AlAs₂K₂Na (space group Ibam)
functional: DFT-r2SCAN
density: 2.84 g/cm³
energy above competing phases: -62 meV/atom
cohesive energy: 2.75 eV/atom
observed: density = 2.85 g/cm³ (orthorhombic, X-ray density)

BeCd₃Te₄ (space group P4̄3m), light: 638, lifetime: 1, gap: G0W0, bands: semilocal
functional: a photovoltaic cell's simulation (drift-diffusion, with G0W0's gap and AMSET on r²SCAN's bands)
cell efficiency under the laser at 638 nm: 0.00 %